Crystal, System, Method, Remark, Result
the reaction P2* → 2 P* on Ru(10-15), -, optB88-vdW//rev-vdW-DF2, not checked against measurements, ΔrE for separately adsorbed species -1.75 eV
bare (110) face of molybdenum, "reaction MoCl5 → MoCl4* + Cl* at a full inhibitor layer of aniline (bound by aniline → C6H6N* + ½ H2; 2.6 per nm²), A = 1.54 nm² per cell", rev-vdW-DF2//r2SCAN+rVV10, "not checked against measurements; the inhibitors move aside, over an unknown barrier", "final-state energy with products adsorbed, relative to reactants at infinite separation -1.39 eV"